DFT results

Formula & Space group & System & Theory & Remark & ΔH$_{f}$ [eV atom⁻¹] \\
\hline
Hf$_{2}$Se$_{6}$V & #162 & - & r2SCAN+rVV10 & - & -1.3 \\
AlGa$_{2}$In$_{2}$P$_{3}$S$_{3}$ & #25 & - & DFT (PBEsol) & - & -0.5 \\
Cu$_{2}$O$_{7}$W$_{2}$ & #2 & - & r2SCAN+rVV10 & doubtful: it includes the strain energy of another functional's geometry & -1.8 \\
PtRhRu$_{2}$ & #99 & - & r2SCAN+rVV10 & doubtful: it includes the strain energy of another functional's geometry & 0.0 \\
Al$_{2}$MgTe$_{4}$ & #40 & - & MS2 & doubtful: it includes the strain energy of another functional's geometry & -0.6 \\
Co$_{2}$Cu$_{6}$NiPt$_{7}$ & #1 & - & hybrid DFT (HSE06) & doubtful: it includes the strain energy of another functional's geometry & -0.2 \\
ordered Cs$_{1.5}$Rb$_{0.5}$PtBi$_{2}$ & #38 & - & hybrid DFT (HSE06) & - & -0.5 \\
ordered Mo$_{0.5}$W$_{0.5}$Se$_{3}$ & #38 & - & DFT-LDA & doubtful: it includes the strain energy of another functional's geometry & 0.0 \\
USeO$_5$ & P2$_1$/m & two-dimensional (2D) nanosheet, 1L nanosheet & rVV10 & - & -2.1 \\
SrInClBr2 & P21/m & - & vdW-DF3-opt2 & doubtful: it includes the strain energy of another functional's geometry & -1.9 \\
In$_{3}$PdPt$_{2}$Ti$_{3}$ & #174 & - & DFT (PBEsol) & - & -0.6 \\
AuIrMg$_{4}$RhRu & #10 & - & PET-OMAD-S (machine-learned potential) & - & -0.2 \\